DFT results

Formula	Space group	Theory	Result
Ta2WTiC2	Pm	LAK	mean density of states in a window of roughly ±0.2 eV centred on EF 0.257 states/eV per atom
Mn1 Na2 S1 Sn1 Te3	Cm	PBEsol+SOC	mean density of states in a window of roughly ±0.2 eV centred on EF 0.226 states/eV per atom; maximum site-projected spin moment 3.832 μB; largest orbital moment magnitude on any atom 0.047 μB